Computed values

At the DFT-PBEsol level, KRbFe$_{4}$Se$_{4}$ in P4/mmm (1/1 superlattice) shows a mean atomic volume of 20.3 Å3/atom.
At the DFT-HSE06 level, Cu$_{2}$RbKC$_{4}$ in P4/mmm (1/1 superlattice) (remark: doubtful) shows an electron band mass of 0.66 m₀.
According to SevenNet-l3i5 (machine-learned potential), Ni$_{2}$ZrSiGe in P4/mmm (2/2 superlattice) has an incompressibility of 157 GPa.
At the DFT (LDA) level, Sc$_{2}$AsBi in R$\bar{3}$m (remark: doubtful: it includes the strain energy of another functional's geometry) shows a formation enthalpy of -1.10 eV atom⁻¹.
At the TM level, RhCoCr$_{4}$ in Pmma (2/2 superlattice) (remark: doubtful: the cells may be in different spin or electronic states, so their differences needn't come from the stated change) shows an average DOS within approximately ±0.4 eV of the Fermi level of 0.922 states/eV per atom.
At the r2SCAN+D3(BJ) level, SnZrS$_{2}$TeSe in Pm (1/1 superlattice) shows a calculated energy gap of 0.00 eV.
According to HISS, WBC in P2/m (1 + 1 superlattice) has a mean atomic volume of 8.8 Å3/atom.
According to MACE-MPA-0 (machine-learned potential), MnZr$_{4}$ in I4/m has a mean atomic volume of 20.5 Å3/atom.
According to PET-OMat-S (machine-learned potential), MnRb$_{2}$Br$_{2}$Cl$_{2}$ in Cmm2 (2/2 superlattice) (remark: not the ground state) has a mean atomic volume of 33.3 Å3/atom.
At the DFT-PBEsol level, InPdPtY in P6$_{3}$mc shows an average DOS within approximately ±0.4 eV of the Fermi level of 0.533 states/eV per atom.
At the DFT-HSE06 level, La2Ir2AlGa2 in Cm shows a calculated energy gap of 0.00 eV.
At the DFT-PBEsol level, WMoBC$_{2}$ in Imm2 (3/3 superlattice) shows an average DOS within approximately ±0.4 eV of the Fermi level of 0.434 states/eV per atom.
According to DFT-r2SCAN, Cu$_{3}$CoMg$_{4}$ in P4/mmm has a magnetic moment per atom of 0.15 μB/atom.
At the DFT (LDA) level, ordered Zn$_{0.5}$Cd$_{0.5}$As$_{2}$ in F222 (1/1 superlattice) shows a mean atomic volume of 22.0 Å3/atom.
According to DFT-r2SCAN, Al6BiSbTe4 in P4/mmm (1:1 superlattice) has a mean atomic volume of 24.8 Å3/atom.
According to PBEsol+SOC, MgMnW2O8 in P2 (1 + 1 superlattice) (remark: not the ground state) has a largest on-site spin moment of 4.375 μB and a magnitude of the largest atomic orbital magnetic moment of 0.007 μB.
According to DFT-PBEsol, InAlK$_{2}$Sb$_{2}$ in P2/m (2/2 superlattice) (remark: doubtful: the gap is so narrow that the bands may be inverted) has a m$_{h}$* (harmonic average over directions) of 0.440 m₀.
According to r2SCAN+D3(BJ), a 2D sheet of Ni$_{2}$AsSe$_{2}$ (bilayer, one layer rotated by 180°, Se directly above Se) has a work function of 5.36 eV.
At the rSCAN level, WTaAs$_{2}$ in Pmc2$_{1}$ (1/1 superlattice) shows an average DOS within approximately ±0.4 eV of the Fermi level of 0.378 states/eV per atom.
At the DFT-HSE06 level, Pb$_{3}$Se$_{2}$I$_{2}$ in C2/m shows a calculated energy gap of 1.82 eV.
At the r2SCAN+D3(BJ) level, a 2D sheet of ErHCl (parallel bilayer, Cl-on-Cl stacking) shows a magnetic moment per atom of 0.95 μB/atom.
At the MACE-MPA-0 (machine-learned potential) level, NiRh$_{4}$ in I4/mmm shows a formation enthalpy of 0.02 eV atom⁻¹.
According to PET-OMat-S (machine-learned potential), HfZrCuAgSn4 in Pmm2 (1:1 superlattice) has a formation enthalpy of -0.24 eV atom⁻¹.
According to SevenNet-0 (machine-learned potential), FeMnW$_{2}$V$_{4}$ in Pmm2 has an elastic-constant Debye temperature T$_{D}$ of 212.1 K.
According to PET-OMat-S (machine-learned potential), RuCo$_{3}$Nb$_{2}$ in R$\bar{3}$m has an incompressibility of 223 GPa.
According to PET-OMat-S+D3(BJ) (machine-learned potential), a 2D sheet of HfSSe (bilayer, one layer rotated by 180°, Se directly above S) has an interlayer binding energy E$_{b}$ of the two sheets of 0.246 J m-2.
At the DFT-r2SCAN level, ordered Hf$_{0.5}$Ti$_{0.5}$V$_{3}$ in P4mm (1/1 superlattice) shows a mean atomic volume of 14.8 Å3/atom.
At the GFN1-xTB (tight binding) level, NbSeS in R3m (1/1 superlattice) shows an average DOS within approximately ±0.4 eV of the Fermi level of 1.088 states/eV per atom.
According to DFT-HSE06, Sc$_{2}$SeSF$_{2}$ in P2$_{1}$/m (2/2 superlattice) has a mean S–neighbor distance (13 nearest neighbors) of 2.925 Å and a mean Se–neighbor distance (13 nearest neighbors) of 2.969 Å.
At the SevenNet-0 (machine-learned potential) level, TaZrCrC$_{3}$ in Imm2 shows a mean atomic volume of 11.2 Å3/atom.
According to DFT-HSE06, RuV$_{5}$ in Cmmm has an average DOS within approximately ±0.4 eV of the Fermi level of 0.709 states/eV per atom.
At the MGGAC level, Cr3Ge in P63/mmc shows an average DOS within approximately ±0.4 eV of the Fermi level of 0.829 states/eV per atom.